monolayer CdBr₂ stacked on monolayer ZrSSe by r²SCAN+rVV10 -> interlayer adhesion energy 11.2 meV Å⁻², interfacial distance 3.48 Å, potential step due to the interface dipole -0.0785 eV
rhombohedral KHoS₂(101̄4)/cubic ZnSe(110) by r²SCAN+rVV10 -> work of separation 0.550 J/m2, shortest interfacial contact distance 2.39 Å, interface dipole potential step ΔV -1.19 eV